First-principles data

We ran r2SCAN and r2SCAN+rVV10 on monoclinic BiS2 in P21 (remark: signs depend on the cell's orientation) and found that its electrons' part of the Pockels coefficient (r22) is -2.87 pm/V, its electrons' part of the Pockels coefficient (r61) is -0.41 pm/V, its electrons' part of the Pockels coefficient (r43) is -1.00 pm/V, its electrons' part of the Pockels coefficient (r12) is -0.36 pm/V, its electrons' part of the Pockels coefficient (r32) is -0.99 pm/V and its electrons' part of the Pockels coefficient (r52) is 0.00 pm/V.

We ran r2SCAN+U and HSE06 on monoclinic Cs2Mn(SO4)F3 in P21/c and found that its highest polar longitudinal frequency is 1234 cm-1.

When p-type carriers in tr6-CaGe2 is calculated with HSE06+SOC, the Seebeck coefficient at 900 K (doping 1e+18 per cm³) is -74 μV/K, the Seebeck coefficient at 900 K (doping 1e+19 per cm³) is -73 μV/K and the Seebeck coefficient at 900 K (doping 1e+20 per cm³) is -61 μV/K.

We ran r2SCAN and r2SCAN+rVV10 on trigonal WSeS in P-3m1 and found that its static permittivity is 11.4.

When Pd5Au2In in I4/mmm is calculated with PBEsol+SOC, the resistivity at 300 K is 10.0 μΩ cm.

When orthorhombic Ba2VN3 in Cmce is calculated with r²SCAN, the highest mode slope is 6.0 cm-1/GPa, the highest mode Gruneisen parameter is 0.53, the least Gruneisen parameter of modes from 50 cm-1 is -4.9 and the bulk modulus is 80 GPa.

When tetragonal PaBr4 in I41/amd is calculated with r2SCAN+rVV10 and HSE06 (remark: has imaginary modes), the static permittivity is 12.2.

When orthorhombic Cs2Pd3S4 in Fmmm is calculated with HSE, the electronic permittivity is 5.60, the refractive index is 2.37, the birefringence is 0.486, the reflectance below the gap is 0.165 and the electronic polarisability is 33.7 Å³ per formula unit.